## AlAs, [001] axis strained uniaxially by +3%
PBE results
E(ε) − E(0): 4.919 meV atom⁻¹
uniaxial stress (+ tensile, − compressive): 2.310 GPa

## Si7C (P-43m), +0.8% biaxial strain in the (111) plane
PET-OMat-S (machine-learned potential) results
E(ε) − E(0): 1.601 meV atom⁻¹
half-trace of the in-plane stress tensor (compression negative): 1.834 GPa

## MgZn3O4 (P3m1), +0.5% biaxial strain in the (0001) plane
rigid-ion Morse (force field) results
E(ε) − E(0): 0.295 meV atom⁻¹
half-trace of the in-plane stress tensor (compression negative): 0.805 GPa

## HfTiBN (No. 160), biaxial ε<sub>∥</sub> = +0.5%, (0001) plane
PET-MAD-S 1.6 (machine-learned potential) results
E(ε) − E(0): 0.844 meV atom⁻¹
half-trace of the in-plane stress tensor (compression negative): 2.236 GPa

## α-Si<sub>3</sub>N<sub>4</sub> (No. 159), biaxial ε<sub>∥</sub> = +2%, (0001) plane
GFN1-xTB (tight binding) results
E(ε) − E(0): 9.725 meV atom⁻¹
half-trace of the in-plane stress tensor (compression negative): 6.825 GPa

## SnWO5 (Pm), +1.2% uniaxial strain along [001]
PBE results
E(ε) − E(0): 0.545 meV atom⁻¹
uniaxial stress (+ tensile, − compressive): 0.998 GPa

## Hf<sub>2</sub>GeSiO<sub>8</sub> (No. 6), +4.5% shear deformation between [001] and [010]
PET-OMat-S (machine-learned potential) results
E(ε) − E(0): 7.966 meV atom⁻¹
tangential stress: 5.215 GPa

## HfO2 (Pca21), -3.6% biaxial strain in the (001) plane, other dimensions held
PBE results
E(ε) − E(0): 53.37 meV atom⁻¹
half-trace of the in-plane stress tensor (compression negative): -22.39 GPa

## Sn<sub>3</sub>SiGe<sub>4</sub> (No. 146), +2% biaxial (0001) strain at constant perpendicular cell length
MACE-MPA-0 (machine-learned potential) results
E(ε) − E(0): 5.991 meV atom⁻¹
half-trace of the in-plane stress tensor (compression negative): 1.814 GPa

## VNbO4 (Cmmm), +2% uniaxial strain along [010]
PET-OMat-S (machine-learned potential) results
E(ε) − E(0): 3.352 meV atom⁻¹
uniaxial stress (+ tensile, − compressive): 4.545 GPa

## TiO<sub>2</sub> (No. 227), [001] axis strained uniaxially by -1.6%
GFN1-xTB (tight binding) results
E(ε) − E(0): 0.551 meV atom⁻¹
uniaxial stress (+ tensile, − compressive): -0.502 GPa

## rh-In<sub>2</sub>O<sub>3</sub>, biaxial ε<sub>∥</sub> = -1%, (0001) plane
PET-OMAD-S (machine-learned potential) results
E(ε) − E(0): 2.373 meV atom⁻¹
half-trace of the in-plane stress tensor (compression negative): -2.992 GPa

## D022 VPd<sub>3</sub> (No. 139), +2.4% biaxial (001) strain at constant perpendicular cell length
PBEsol results
remark: doubtful
E(ε) − E(0): 22.07 meV atom⁻¹

## Te (No. 221), biaxial ε<sub>∥</sub> = +1%, (001) plane
rSCAN results
remark: doubtful
E(ε) − E(0): 1.937 meV atom⁻¹

## MgCd<sub>2</sub>ZnS<sub>4</sub> (No. 156), biaxial ε<sub>∥</sub> = +1%, (0001) plane
PET-OMAD-S (machine-learned potential) results
E(ε) − E(0): 1.422 meV atom⁻¹
half-trace of the in-plane stress tensor (compression negative): 0.996 GPa

## Li2BiNbO6 (R3), -1.5% biaxial strain in the (0001) plane, other dimensions held
MACE-MPA-0 (machine-learned potential) results
E(ε) − E(0): 3.919 meV atom⁻¹
half-trace of the in-plane stress tensor (compression negative): -3.724 GPa

## ScCu<sub>2</sub>InO<sub>4</sub> (No. 12), biaxial ε<sub>∥</sub> = +2.4%, (100) plane
PBE+U results
E(ε) − E(0): 8.946 meV atom⁻¹
half-trace of the in-plane stress tensor (compression negative): 4.173 GPa

## TiAsCl (P3m1), +2% biaxial strain in the (0001) plane
r2SCAN+rVV10 results
E(ε) − E(0): 6.065 meV atom⁻¹
half-trace of the in-plane stress tensor (compression negative): 2.318 GPa

## AlN (F-43m), +0.75% biaxial strain in the (111) plane
PBE results
E(ε) − E(0): 1.774 meV atom⁻¹
half-trace of the in-plane stress tensor (compression negative): 3.505 GPa

## MgZn<sub>5</sub>O<sub>6</sub> (No. 8), +1.6% biaxial (001) strain at constant perpendicular cell length
SevenNet-l3i5 (machine-learned potential) results
E(ε) − E(0): 5.385 meV atom⁻¹
half-trace of the in-plane stress tensor (compression negative): 4.224 GPa

## 33R-SiC, [11-20] axis strained uniaxially by +3%
PET-OMat-S (machine-learned potential) results
E(ε) − E(0): 12.60 meV atom⁻¹
uniaxial stress (+ tensile, − compressive): 12.48 GPa

## InGaAl₂O₆ (R3), -3.6% isotropic strain within the (10-10) plane
MACE-MPA-0 (machine-learned potential) results
E(ε) − E(0): 30.36 meV atom⁻¹
half-trace of the in-plane stress tensor (compression negative): -13.91 GPa

## Ga2NP (P3m1), +1.5% biaxial strain in the (0001) plane
PBEsol results
E(ε) − E(0): 4.462 meV atom⁻¹
half-trace of the in-plane stress tensor (compression negative): 3.132 GPa

## cinnabar-type HgTe, +2.25% biaxial (0001) strain at constant perpendicular cell length
PBEsol results
E(ε) − E(0): 5.456 meV atom⁻¹
half-trace of the in-plane stress tensor (compression negative): 1.203 GPa

## RuMn<sub>3</sub>O<sub>8</sub> (No. 6), [100] axis strained uniaxially by +1.6%
MACE-MPA-0 (machine-learned potential) results
remark: not the ground state
E(ε) − E(0): 0.535 meV atom⁻¹
uniaxial stress (+ tensile, − compressive): 0.981 GPa

## In<sub>4</sub>PAs<sub>3</sub> (No. 160), biaxial ε<sub>∥</sub> = +1.5%, (0001) plane
GFN1-xTB (tight binding) results
E(ε) − E(0): 3.411 meV atom⁻¹
half-trace of the in-plane stress tensor (compression negative): 1.290 GPa

## RuCuAl<sub>4</sub> (No. 123), +2% biaxial (001) strain at constant perpendicular cell length
r2SCAN results
remark: doubtful
E(ε) − E(0): 9.607 meV atom⁻¹

## Mg3As2 (Pn-3m), +1.6% biaxial strain in the (001) plane
LDA results
E(ε) − E(0): 3.844 meV atom⁻¹
half-trace of the in-plane stress tensor (compression negative): 1.675 GPa

## HfTi3N4 (C2/m), +3% biaxial strain in the (001) plane
GFN1-xTB (tight binding) results
E(ε) − E(0): 20.23 meV atom⁻¹
half-trace of the in-plane stress tensor (compression negative): 10.40 GPa

## B<sub>2</sub>NP (No. 160), +3% biaxial (0001) strain at constant perpendicular cell length
PBE results
E(ε) − E(0): 24.06 meV atom⁻¹
half-trace of the in-plane stress tensor (compression negative): 13.75 GPa

## MoSSe, two-dimensional structure, -1.5% in-plane biaxial strain
SCAN results
E(ε) − E(0): 6.747 meV atom⁻¹
avg. in-plane σ<sub>2D</sub> (tension > 0): -2.484 N/m

## vacancy-ordered double perovskite Rb<sub>2</sub>PtI<sub>6</sub>, biaxial ε<sub>∥</sub> = -3%, (001) plane
PET-MAD-S 1.6+D3(BJ) (machine-learned potential) results
E(ε) − E(0): 5.041 meV atom⁻¹
half-trace of the in-plane stress tensor (compression negative): -0.757 GPa